Calculated properties

With a collision-limit estimate on r2SCAN-D4//PBE0-D3(BJ), we obtain for the gas-phase reaction SnMe3(CH2SiMe3) → SnMe3 + CH2SiMe3 (remark: not checked against measurements) a log10 of an upper bound on the high-pressure rate constant in s⁻¹ at 200 °C of -9.4, a log10 of an upper bound on the high-pressure rate constant in s⁻¹ at 300 °C of -4.2 and a log10 of an upper bound on the high-pressure rate constant in s⁻¹ at 400 °C of -0.6.

With a collision-limit estimate on PBE0-D3(BJ), we obtain for the gas-phase reaction Sn(triaz)2 → Sn(triaz) + triaz (triaz: 1,3-diisopropyltriazenido) (remark: not checked against measurements) a log10 of an upper bound on the high-pressure rate constant in s⁻¹ at 200 °C of -8.3, a log10 of an upper bound on the high-pressure rate constant in s⁻¹ at 300 °C of -3.0 and a log10 of an upper bound on the high-pressure rate constant in s⁻¹ at 400 °C of 0.7.

Calculations on the gas-phase reaction Li(hfac) → Li + hfac (hfac: hexafluoroacetylacetonato) with a collision-limit estimate on CCSD(T)//PBE0-D3(BJ) (remark: not checked against measurements) yield a log10 of an upper bound on the high-pressure rate constant in s⁻¹ at 200 °C of -40.8, a log10 of an upper bound on the high-pressure rate constant in s⁻¹ at 300 °C of -30.6 and a log10 of an upper bound on the high-pressure rate constant in s⁻¹ at 400 °C of -23.4.

With a collision-limit estimate on ωB97M-V//PBE0-D3(BJ), we obtain for the gas-phase reaction HfF3 → HfF2 + F (remark: not checked against measurements) a log10 of an upper bound on the high-pressure rate constant in s⁻¹ at 200 °C of -53.7, a log10 of an upper bound on the high-pressure rate constant in s⁻¹ at 300 °C of -41.4 and a log10 of an upper bound on the high-pressure rate constant in s⁻¹ at 400 °C of -32.8.

With a collision-limit estimate on CCSD(T)//PBE0-D3(BJ), we obtain for the gas-phase reaction GeMe3(NH2) → GeMe3 + NH2 (remark: not checked against measurements) a log10 of an upper bound on the high-pressure rate constant in s⁻¹ at 200 °C of -23.1, a log10 of an upper bound on the high-pressure rate constant in s⁻¹ at 300 °C of -16.0 and a log10 of an upper bound on the high-pressure rate constant in s⁻¹ at 400 °C of -11.0.

Calculations on the gas-phase reaction HfCp2(NEt2)2 → HfCp2(NEt2) + NEt2 with a collision-limit estimate on PBE0-D3(BJ) (remark: not checked against measurements) yield a log10 of an upper bound on the high-pressure rate constant in s⁻¹ at 200 °C of -10.2, a log10 of an upper bound on the high-pressure rate constant in s⁻¹ at 300 °C of -4.8 and a log10 of an upper bound on the high-pressure rate constant in s⁻¹ at 400 °C of -1.0.

Calculations on the gas-phase reaction Zr(CF3)Cl3 → ZrCl3 + CF3 with a collision-limit estimate on ωB97M(2)//PBE0-D3(BJ) (remark: not checked against measurements) yield a log10 of an upper bound on the high-pressure rate constant in s⁻¹ at 200 °C of -10.8, a log10 of an upper bound on the high-pressure rate constant in s⁻¹ at 300 °C of -5.6 and a log10 of an upper bound on the high-pressure rate constant in s⁻¹ at 400 °C of -2.0.

With a collision-limit estimate on PBE0-D3(BJ), we obtain for the gas-phase reaction ScCl2(NMe2) → ScCl2 + NMe2 (remark: not checked against measurements) a log10 of an upper bound on the high-pressure rate constant in s⁻¹ at 200 °C of -20.7, a log10 of an upper bound on the high-pressure rate constant in s⁻¹ at 300 °C of -13.7 and a log10 of an upper bound on the high-pressure rate constant in s⁻¹ at 400 °C of -8.8.

Calculations on the gas-phase reaction AlMe2(iPr-amd) → AlMe2 + iPr-amd (iPr-amd: N,N'-diisopropylacetamidinato) with a collision-limit estimate on ωB97M(2)//PBE0-D3(BJ) (remark: not checked against measurements) yield a log10 of an upper bound on the high-pressure rate constant in s⁻¹ at 200 °C of -36.4, a log10 of an upper bound on the high-pressure rate constant in s⁻¹ at 300 °C of -26.5 and a log10 of an upper bound on the high-pressure rate constant in s⁻¹ at 400 °C of -19.6.

With a collision-limit estimate on ωB97M(2)//PBE0-D3(BJ), we obtain for the gas-phase reaction Fe(dmbd)(CO)3 → Fe(dmbd)(CO)2 + CO (dmbd: 2,3-dimethylbutadiene) (remark: not checked against measurements; far from the other functionals; a ground state's spin is unsure) a log10 of an upper bound on the high-pressure rate constant in s⁻¹ at 200 °C of -17.3, a log10 of an upper bound on the high-pressure rate constant in s⁻¹ at 300 °C of -10.9 and a log10 of an upper bound on the high-pressure rate constant in s⁻¹ at 400 °C of -6.4.

Calculations on the gas-phase reaction P(NEt2)3 → P(NEt2)2 + NEt2 with a collision-limit estimate on r2SCAN-D4//PBE0-D3(BJ) (remark: not checked against measurements) yield a log10 of an upper bound on the high-pressure rate constant in s⁻¹ at 200 °C of -5.2, a log10 of an upper bound on the high-pressure rate constant in s⁻¹ at 300 °C of -0.5 and a log10 of an upper bound on the high-pressure rate constant in s⁻¹ at 400 °C of 2.7.

Calculations on the gas-phase reaction Si(OMe)3(OSiH3) → Si(OMe)2(OSiH3) + OMe with a collision-limit estimate on ωB97M(2)//PBE0-D3(BJ) (remark: not checked against measurements) yield a log10 of an upper bound on the high-pressure rate constant in s⁻¹ at 200 °C of -37.8, a log10 of an upper bound on the high-pressure rate constant in s⁻¹ at 300 °C of -27.7 and a log10 of an upper bound on the high-pressure rate constant in s⁻¹ at 400 °C of -20.7.

Calculations on the gas-phase reaction Mo(C2H4)(CO)5 → Mo(C2H4)(CO)4 + CO with a collision-limit estimate on r2SCAN-D4//PBE0-D3(BJ) (remark: not checked against measurements) yield a log10 of an upper bound on the high-pressure rate constant in s⁻¹ at 200 °C of 1.3, a log10 of an upper bound on the high-pressure rate constant in s⁻¹ at 300 °C of 4.3 and a log10 of an upper bound on the high-pressure rate constant in s⁻¹ at 400 °C of 6.4.

Calculations on the gas-phase reaction [In(NCO)3]2 → 2 In(NCO)3 with a collision-limit estimate on PBE0-D3(BJ) (remark: not checked against measurements) yield a log10 of an upper bound on the high-pressure rate constant in s⁻¹ at 200 °C of 0.2, a log10 of an upper bound on the high-pressure rate constant in s⁻¹ at 300 °C of 3.4 and a log10 of an upper bound on the high-pressure rate constant in s⁻¹ at 400 °C of 5.7.

With a collision-limit estimate on ωB97M-V//PBE0-D3(BJ), we obtain for the gas-phase reaction In(thd)3 → In(thd)2 + thd (thd: 2,2,6,6-tetramethyl-3,5-heptanedionato) (remark: not checked against measurements) a log10 of an upper bound on the high-pressure rate constant in s⁻¹ at 200 °C of -20.6, a log10 of an upper bound on the high-pressure rate constant in s⁻¹ at 300 °C of -12.9 and a log10 of an upper bound on the high-pressure rate constant in s⁻¹ at 400 °C of -7.5.

Calculations on the gas-phase reaction GeH3(NCO) → GeH3 + NCO with a collision-limit estimate on CCSD(T)//PBE0-D3(BJ) (remark: not checked against measurements) yield a log10 of an upper bound on the high-pressure rate constant in s⁻¹ at 200 °C of -27.3, a log10 of an upper bound on the high-pressure rate constant in s⁻¹ at 300 °C of -19.5 and a log10 of an upper bound on the high-pressure rate constant in s⁻¹ at 400 °C of -14.0.

Calculations on the gas-phase reaction Ga(C5Me5) → Ga + C5Me5 with a collision-limit estimate on ωB97M-V//PBE0-D3(BJ) (remark: not checked against measurements) yield a log10 of an upper bound on the high-pressure rate constant in s⁻¹ at 200 °C of -17.4, a log10 of an upper bound on the high-pressure rate constant in s⁻¹ at 300 °C of -11.3 and a log10 of an upper bound on the high-pressure rate constant in s⁻¹ at 400 °C of -6.9.

Calculations on the gas-phase reaction CaMe2 → CaMe + Me with a collision-limit estimate on r2SCAN-D4//PBE0-D3(BJ) (remark: not checked against measurements) yield a log10 of an upper bound on the high-pressure rate constant in s⁻¹ at 200 °C of -4.8, a log10 of an upper bound on the high-pressure rate constant in s⁻¹ at 300 °C of -1.1 and a log10 of an upper bound on the high-pressure rate constant in s⁻¹ at 400 °C of 1.5.

Calculations on the gas-phase reaction IrCp(CO)(py) → IrCp(py) + CO (py: pyridine) with a collision-limit estimate on CCSD(T)//PBE0-D3(BJ) (remark: not checked against measurements) yield a log10 of an upper bound on the high-pressure rate constant in s⁻¹ at 200 °C of 5.9, a log10 of an upper bound on the high-pressure rate constant in s⁻¹ at 300 °C of 7.9 and a log10 of an upper bound on the high-pressure rate constant in s⁻¹ at 400 °C of 9.2.

Calculations on the gas-phase reaction Se(iPr)Cl → SeCl + iPr with a collision-limit estimate on ωB97M-V//PBE0-D3(BJ) (remark: not checked against measurements) yield a log10 of an upper bound on the high-pressure rate constant in s⁻¹ at 200 °C of -8.3, a log10 of an upper bound on the high-pressure rate constant in s⁻¹ at 300 °C of -3.6 and a log10 of an upper bound on the high-pressure rate constant in s⁻¹ at 400 °C of -0.2.

With a collision-limit estimate on r2SCAN-D4//PBE0-D3(BJ), we obtain for the gas-phase reaction Sn(NMe2)3(OiPr) → Sn(NMe2)2(OiPr) + NMe2 (remark: not checked against measurements) a log10 of an upper bound on the high-pressure rate constant in s⁻¹ at 200 °C of -0.2, a log10 of an upper bound on the high-pressure rate constant in s⁻¹ at 300 °C of 3.4 and a log10 of an upper bound on the high-pressure rate constant in s⁻¹ at 400 °C of 5.9.

Calculations on the gas-phase reaction SiF3(OAc) → SiF3 + OAc with a collision-limit estimate on r2SCAN-D4//PBE0-D3(BJ) (remark: not checked against measurements) yield a log10 of an upper bound on the high-pressure rate constant in s⁻¹ at 200 °C of -32.9, a log10 of an upper bound on the high-pressure rate constant in s⁻¹ at 300 °C of -23.8 and a log10 of an upper bound on the high-pressure rate constant in s⁻¹ at 400 °C of -17.3.

With a collision-limit estimate on r2SCAN-D4//PBE0-D3(BJ), we obtain for the gas-phase reaction Ru(dmp)3 → Ru(dmp)2 + dmp (dmp: 3-dimethylaminopropyl) (remark: not checked against measurements) a log10 of an upper bound on the high-pressure rate constant in s⁻¹ at 200 °C of 1.6, a log10 of an upper bound on the high-pressure rate constant in s⁻¹ at 300 °C of 5.1 and a log10 of an upper bound on the high-pressure rate constant in s⁻¹ at 400 °C of 7.5.

Calculations on the gas-phase reaction ZnH(nPr) → ZnH + nPr with a collision-limit estimate on ωB97M(2)//PBE0-D3(BJ) (remark: not checked against measurements) yield a log10 of an upper bound on the high-pressure rate constant in s⁻¹ at 200 °C of -14.1, a log10 of an upper bound on the high-pressure rate constant in s⁻¹ at 300 °C of -8.5 and a log10 of an upper bound on the high-pressure rate constant in s⁻¹ at 400 °C of -4.6.